Within HSE06, an O–S defect pair (Oᵢ–S_O) in alpha-quartz silicon(IV) oxide (charge +1, spin 1/2, about C1 symmetry, nucleus: O with 2 Si at 1.61 to 1.62 Å, 3.2 Å from the atom with the most spin) is found to have an isotropic ¹⁷O hyperfine constant A_iso of -7.29 MHz, an axial component of the ¹⁷O hyperfine tensor, (A∥ − A_iso)/2 of -2.03 MHz, a nuclear quadrupole coupling constant of ¹⁷O of -5.35 MHz, an asymmetry of the EFG tensor of 0.30, a N↑ − N↓ in the atom's Voronoi cell of 0.015 electrons and an atomic s spin population ρ_s (PAW sphere) of 0.001 electrons.

Within PBEsol on HSE06 geometries, a Si–Ga defect pair (Si_Hf–Ga_Hf) in ordered Hf₀.₅Zr₀.₅O₂ (space group Pc) (polar orthorhombic phase, Hf and Zr in alternate (001) planes, charge 0, spin 1/2, about C1 symmetry, nucleus: O with 1 Si at 1.91 Å, 1 Hf at 2.10 Å, 1 O at 2.17 Å and 1 Zr at 2.23 Å, 2.17 Å from the atom with the most spin) (remark: a lower, rearranged state exists) is found to have an isotropic ¹⁷O hyperfine constant A_iso of -46.7 MHz, an axial component of the ¹⁷O hyperfine tensor, (A∥ − A_iso)/2 of -49.1 MHz, a nuclear quadrupole coupling constant of ¹⁷O of -3.58 MHz and a N↑ − N↓ in the atom's Voronoi cell of 0.307 electrons.

A N–Ti defect pair (Nᵢ–Ti_Hf) in monoclinic hafnium(IV) oxide (charge 0, spin 1/2, about C1 symmetry, nucleus: O with 1 N at 1.32 Å, 1 Ti at 1.94 Å and 2 Hf at 2.54 to 2.81 Å, part of the defect, 1.32 Å from the atom with the most spin) was studied in r2SCAN on HSE06 geometries (remark: this charge is never the stable one; in a test radical the isotropic part was over 25% off the all-electron value), where its isotropic ¹⁷O hyperfine constant A_iso equals -47.1 MHz and its axial component of the ¹⁷O hyperfine tensor, (A∥ − A_iso)/2 equals -59.8 MHz.

Ca on Al's site next to Ge on Al's site in α-Al2O3 (space group R-3c) (charge +2, spin 1, about C1 symmetry, nucleus: O with 3 Al at 1.86 to 1.94 Å, 1 O at 2.13 Å and 1 Ca at 2.15 Å, 5.82 Å from the atom with the most spin) was studied in r2SCAN on HSE06 geometries (remark: in a test radical the isotropic part was over 25% off the all-electron value), where its isotropic ¹⁷O hyperfine constant A_iso equals -41.3 MHz and its axial component of the ¹⁷O hyperfine tensor, (A∥ − A_iso)/2 equals -34.2 MHz.

Within HSE06, a substitutional Ni impurity at the Hf site (Ni_Hf) in hafnium(IV) silicate (space group I4₁/amd) (charge 0, spin 1, about C1 symmetry, nucleus: O with 1 Si at 1.61 Å, 1 Ni at 2.02 Å and 1 Hf at 2.08 Å, 2.02 Å from the atom with the most spin) is found to have an isotropic ¹⁷O hyperfine constant A_iso of -20.0 MHz, an axial component of the ¹⁷O hyperfine tensor, (A∥ − A_iso)/2 of -5.73 MHz, a nuclear quadrupole coupling constant of ¹⁷O of -3.22 MHz, an asymmetry of the EFG tensor of 0.85, a N↑ − N↓ in the atom's Voronoi cell of 0.052 electrons and an atomic s spin population ρ_s (PAW sphere) of 0.005 electrons.

A Ta–La defect pair (Ta_Zr–La_Zr) in baddeleyite (zirconium(IV) oxide) (charge -1, spin 1/2, about C1 symmetry, nucleus: O with 3 Zr at 2.09 to 2.36 Å, 1 Ta at 2.23 Å and 1 O at 2.39 Å, 2.23 Å from the atom with the most spin) was studied in r2SCAN on HSE06 geometries (remark: in a test radical the isotropic part was over 25% off the all-electron value), where its isotropic ¹⁷O hyperfine constant A_iso equals -2.84 MHz and its axial component of the ¹⁷O hyperfine tensor, (A∥ − A_iso)/2 equals -3.01 MHz.

Within r2SCAN on HSE06 geometries, a Si–Mg defect pair (Si_Ga–Mg_Ga) in monoclinic gallium sesquioxide (charge +1, spin 1/2, on the Ga site with 4 O at a mean 1.84 Å and the Ga site with 6 O at a mean 2.00 Å, about C1 symmetry, nucleus: O with 3 Ga at 1.85 to 1.94 Å, 2.72 Å from the atom with the most spin) (remark: in a test radical the isotropic part was over 25% off the all-electron value) is found to have an isotropic ¹⁷O hyperfine constant A_iso of -10.8 MHz and an axial component of the ¹⁷O hyperfine tensor, (A∥ − A_iso)/2 of -11.4 MHz.

A substitutional Y impurity at the Ti site (Y_Ti) in anatase titanium(IV) oxide (space group I4₁/amd) (charge 0, spin 1/2, about C2v symmetry, nucleus: O with 3 Ti at 1.91 to 2.00 Å, 2.67 Å from the atom with the most spin, mean of 4 alike) was studied in DD-PBE0 on HSE06 geometries (remark: a lower, rearranged state exists), where its isotropic ¹⁷O hyperfine constant A_iso equals -9.05 MHz, its axial component of the ¹⁷O hyperfine tensor, (A∥ − A_iso)/2 equals -7.29 MHz and its N↑ − N↓ in the atom's Voronoi cell equals 0.042 electrons.

Within r2SCAN on HSE06 geometries, Cd on Mg's site in MgO (space group Fm-3m) (charge +1, spin 1/2, about D2h symmetry, nucleus: O with 5 Mg at 2.03 to 2.12 Å and 1 Cd at 2.22 Å, 3.08 Å from the atom with the most spin, mean of 2 alike) (remark: in a test radical the isotropic part was over 25% off the all-electron value) is found to have an isotropic ¹⁷O hyperfine constant A_iso of 4.45 MHz and an axial component of the ¹⁷O hyperfine tensor, (A∥ − A_iso)/2 of -0.61 MHz.

Within PBEsol on HSE06 geometries, a substitutional S impurity at the O site (S_O) in quartz-type germanium(IV) oxide (charge +1, spin 1/2, about C1 symmetry, nucleus: O with 2 Ge at 1.74 to 1.75 Å, 2.98 Å from the atom with the most spin) (remark: a lower, rearranged state exists) is found to have an isotropic ¹⁷O hyperfine constant A_iso of -8.36 MHz, an axial component of the ¹⁷O hyperfine tensor, (A∥ − A_iso)/2 of -7.54 MHz, a nuclear quadrupole coupling constant of ¹⁷O of -7.00 MHz and a N↑ − N↓ in the atom's Voronoi cell of 0.048 electrons.